[r2SCAN+D3(BJ)] rhombohedral NbSeTe (space group R3m, rhombohedral), freestanding sheet, 1 layer (remark: doubtful): work function = 5.43 eV